Computed values

Compound & Symmetry & System & Functional & Remark & Result \\
\hline
ordered CdTe0.75Se0.25 & P-43m & on the lattice of Hg4Te3Se & revTPSS & - & electron effective mass m* 0.07 m_0 \\
MoPBr & P-6m2 & - & LDA & - & cell volume per atom 17.6 Å³/atom \\
InSc2AlN4 & P-4m2 & +0.75% biaxial strain in the (001) plane & LDA & - & strain energy 0.428 meV per atom; mean in-plane stress σ∥ (positive = tensile) 0.681 GPa \\
Co2AgCu & R3m & -1% biaxial strain in the (0001) plane & EAM (force field) & - & cell volume per atom 12.9 Å³/atom \\
SrCaNCl & R3m & +3.6% biaxial strain in the (0001) plane & HSE06@PBE & - & calculated E_gap 3.11 eV \\
Sb2AlNP2 & P3m1 & - & PBEsol & - & bulk modulus 62 GPa \\
Na4Au2CSe & Amm2 & - & PW91 & - & cell volume per atom 21.2 Å³/atom \\
CrOI & - & isolated sheet & HSE06 & not the ground state & CBM depth below vacuum 3.84 eV \\
C11b NbSi2 & I4/mmm & - & PBE & without LO-TO splitting & ω_max(Γ) 326 1/cm \\
ordered MnS0.5Se0.5 & R-3m & +4.5% biaxial strain in the (0001) plane & PBEsol & - & cell volume per atom 17.9 Å³/atom \\
SnGeTe4 & Cmmm & - & PBE & - & formation energy 0.17 eV per atom \\
Ge2BiSb3Te8 & - & isolated sheet & r2SCAN & - & calculated E_gap 0.52 eV \\